PBEsol+SOC gives rhombohedral Sc₃MnN in R3̄c, no. 167 a magnetization M of 0.56 μ_B/atom.
HSEsol gives a freestanding sheet of triclinic MnTa₂F₁₂ in P1̄, no. 2 (2 layers) a magnetization M of 0.33 μ_B/atom.
HISS predicts that the (100) surface of MnGaB in Cmmm (8.4 Å film) has a magnetization M of 0.94 μ_B/atom.
HSE predicts that a (1 1 0)-oriented surface of zircon-type holmium phosphate (4.9 Å film) has a magnetization M of 0.67 μ_B/atom.
r²SCAN predicts that Mn5Co in Cmmm (remark: doubtful) has a magnetization M of 1.04 μ_B/atom.
GGA-PBEsol gives a (110)-oriented slab of TiMnIrZn (about 8 Å thick) a magnetization M of 0.64 μ_B/atom.
SOGGA predicts that Mn6AlGa in P4/mmm has a magnetization M of 0.75 μ_B/atom.
BEEF-vdW predicts that Co2PtNi8 in C2/m has a magnetization M of 0.80 μ_B/atom.
PBEsol+U predicts that a (101̄0)-oriented surface of trigonal Sn₂NiF₆ in P3̄, no. 147 (5.1 Å film) has a magnetization M of 0.22 μ_B/atom.
GGA-PBEsol predicts that a (100)-oriented slab of VRhAs (about 12 Å thick) (remark: doubtful) has a magnetization M of 0.04 μ_B/atom.
GGA-PBEsol gives trigonal Ba₃Fe₂SnO₉ in P3̄m1, no. 164 a magnetization M of 0.53 μ_B/atom.
DFT-LDA predicts that the (11-20) surface of IrCo in P-6m2 (4.0 Å film) has a magnetization M of 0.95 μ_B/atom.
GGA-PBEsol predicts that a (001)-oriented slab of Ni₄ZnO₅ (about 7 Å thick ({110} on the underlying cubic axes), with Fe for the outermost Ni) has a magnetization M of 1.19 μ_B/atom.
GGA-PBEsol predicts that a (0 1 0)-oriented surface of monoclinic Na₂Cu₂CrTe₄ in C2/m, no. 12 (5.9 Å film) has a magnetization M of 0.37 μ_B/atom.
HISS predicts that the (110) surface of Nb2MoCo in Fm-3m (4.4 Å film) has a magnetization M of 0.44 μ_B/atom.
r²SCAN predicts that Fe2Co2SiGe in Pmn21 has a magnetization M of 1.21 μ_B/atom.
r2SCAN+rVV10 gives a (1 0 0)-oriented surface of tetragonal ZrCoPt₂ in I4/mmm, no. 139 (7.8 Å film) a magnetization M of 0.36 μ_B/atom.
GGA-PBEsol gives a (0 1 0)-oriented surface of monoclinic cerium niobate (5.6 Å film) a magnetization M of 0.17 μ_B/atom.
GGA-PBEsol gives a (101̄0)-oriented surface of hexagonal UPdSn in P6₃/mmc, no. 194 (12.8 Å film) a magnetization M of 0.92 μ_B/atom.
GGA-PBEsol predicts that a (1 1 0)-oriented surface of cubic NbMnRuIr in F4̄3m, no. 216 (4.4 Å film) has a magnetization M of 0.93 μ_B/atom.
HSE gives a (1 1 0)-oriented surface of tetragonal Pt₅Ni₄Cu in P4/mmm, no. 123 (3.8 Å film) a magnetization M of 0.65 μ_B/atom.
GGA-PBEsol gives a (100)-oriented slab of Co₃PtPd₂ (about 11 Å thick (on the ordered crystal's own axes), with Ir for the outermost Pd) a magnetization M of 1.15 μ_B/atom.
N12 gives a (1 0 1)-oriented surface of tetragonal Fe₄Zn₃ in I4/mmm, no. 139 (8.6 Å film) a magnetization M of 1.23 μ_B/atom.
GGA-PBEsol predicts that a (0 1 0)-oriented surface of orthorhombic Nb₂TiVO₈ in Cmmm, no. 65 (10.0 Å film) (remark: doubtful: the cells may differ in a second way, such as a distortion that only some of them made, so their differences needn't come from the stated change) has a magnetization M of 0.19 μ_B/atom.
r²SCAN predicts that a (112̄0)-oriented surface of trigonal RuNi₃Cu₂ in P3m1, no. 156 (7.6 Å film) has a magnetization M of 0.53 μ_B/atom.
HSE12s predicts that a (1 1 0)-oriented surface of gadolinium chromate(V) zircon (5.1 Å film) has a magnetization M of 1.33 μ_B/atom.
PBEsol+SOC predicts that cubic Pu₄SeS₃ in Pm3̄m, no. 221 has a magnetization M of 2.46 μ_B/atom.
HSE predicts that a (1 1 0)-oriented surface of tetragonal Rh₄Co in I4/m, no. 87 (12.5 Å film) has a magnetization M of 1.31 μ_B/atom.
r²SCAN gives tetragonal Co₆Zn₂C in P4/mmm, no. 123 a magnetization M of 0.89 μ_B/atom.
GGA-PBEsol predicts that a (1 1 0)-oriented surface of tetragonal TiTa₄Mn₅ in P4/mmm, no. 123 (6.4 Å film) has a magnetization M of 0.42 μ_B/atom.
GGA-PBEsol predicts that the (11-20) surface of CoNiCu4 in P3m1 (7.5 Å film) has a magnetization M of 0.38 μ_B/atom.
GGA-PBEsol gives monoclinic VCo₃Ni₂ in C2/m, no. 12 (remark: doubtful) a magnetization M of 0.49 μ_B/atom.